DFT results

| Crystal | Case | Functional | Remark | Energy of the transition state less that on the clean surface, both relative to the gas [eV] |
|---|---|---|---|---|
| reaction Ir(MeCp)(chd)* → Ir(cyclo[CH2CHCHCHCHCH])(MeCp)* + H* on Ir(211) precovered with 7.7 O per nm² | 1.82 nm² cell, chd: 1,3-cyclohexadiene | optB88-vdW//rev-vdW-DF2 | the same calculation in rev-vdW-DF2 missed its lab check on clean surfaces' barriers; the barrier may be far too high, as the path may not begin at the reactant's lowest pose; it binds differently on the clean surface; the clean surface's value is doubtful | 2.76 |
| SiH2Cl2(ads) → SiH2Cl(ads) + Cl(ads) on TaSi2(10-12) (Si termination, Ta precoverage 17.7 nm⁻²) | 1.53 nm² of surface per periodic cell | RPBE//rev-vdW-DF2 | the layer has a lower arrangement that the search missed; the surface itself rearranges; the clean surface's value is doubtful; further bonds break past the saddle | -3.04 |
| SiH3N(CH3)2(ads) → SiH2N(CH3)2(ads) + H(ads) on Si-terminated NiSi2(111), PF3-precovered at 1.7 nm⁻² | 1.15 nm² of surface per periodic cell | RPBE//rev-vdW-DF2 | the barrier may be too high, as the path starts above the reactants' lowest state; the saddle has no imaginary mode on a rigid slab | -0.06 |
| reaction of adsorbed MoCl5 with adsorbed Si to give adsorbed MoCl4 and adsorbed SiCl on Mo(321) pre-covered with 5.4 Si atoms per nm² | 1.11 nm² of surface per periodic cell | RPBE//rev-vdW-DF2 | the clean surface was searched harder than the layer; the clean surface's value is doubtful; the top lies below the separated reactants or products | 1.34 |
| CH3CH2I(a) → C2H5(a) + I(a) on Ru(0001) precovered with 1.3 hexafluoroacetylacetonato ligands/nm² | 1.59 nm² cell, hfac: hexafluoroacetylacetonate | rev-vdW-DF2 | this method missed its lab check on clean surfaces' barriers; the clean surface's cell may differ in width; further bonds break past the saddle | -0.16 |
| the reaction SiHCl3* → SiHCl2* + Cl* on Ni/Si-terminated NiSi(111) precovered with 7.8 Ni per nm² | 1.16 nm² cell | rev-vdW-DF2 | this method missed its lab check on clean surfaces' barriers; the clean surface was searched harder than the layer; only an estimate, as no saddle converged; it binds differently on the clean surface | -1.70 |
| HI* dissociation into H* and I* on O-precovered, Si-terminated tetragonal WSi2(112) (14.5 O/nm²) | 1.24 nm² of surface per periodic cell | r2SCAN+rVV10//rev-vdW-DF2 | the same calculation in rev-vdW-DF2 missed its lab check on clean surfaces' barriers; the layer has a lower arrangement that the search missed; the barrier may be too high, as the path starts above the reactants' lowest state; the surface itself rearranges; the layer rearranges into a higher form than its reference, and a lower one may exist; may include a further rebuilding of the surface; the clean surface's value is doubtful | 2.05 |
| reaction Rh(C2H4)2(Cp)* + O* → Rh(cyclo[CCHCHCHCH])(C2H4)2* + OH* on Rh(211) precovered with 7.9 O per nm² | 1.78 nm² of surface per periodic cell | rev-vdW-DF2 | this method missed its lab check on clean surfaces' barriers; the layer rearranges into a higher form than its reference, and a lower one may exist; the clean surface's cell may differ in width | 2.68 |